Calculated properties

LDA (VWN) run on PtAg3Ga4 (space group R3) finished: DOS near E_F (about ±0.2 eV) = 0.390 states/eV per atom
optB88-vdW run on Pd3Ag2Bi (space group Cmmm), at the lattice parameters of Pd3Ag2Sn finished: DOS near E_F (about ±0.2 eV) = 0.467 states/eV per atom